monoclinic HfO2 (P21/c), P on Hf's site, net spin 1 μB at charge 0 and 0 μB at charge -1 / r2SCAN + one-dimensional multiphonon theory with HSE06 coupling (remark: one charge is never the lowest (negative U); the host also self-traps holes; other routes probably dominate; such values missed their lab check badly, and real capture can be far faster) / direct multiphonon capture cross-section at 300 K (hole capture at charge -1): 7.7e-16 cm²